PtAu₂Zn₂ (Cmmm) by DFT (r2SCAN) => energy of formation -0.3 eV/atom
L21 ScAu₂In by DFT (r2SCAN) => energy of formation -0.7 eV/atom
NaCuSc2Cl8 (P-1) by r²SCAN+rVV10 => energy of formation -2.1 eV/atom
RbV₂(PO₄)₃ (C2) by r²SCAN+U => energy of formation -2.5 eV/atom